Simulation summary

We ran HSE on Hf3Ta2C3N2 (I4/mmm) and found that its cell volume per atom is 11.5 Å^3/atom.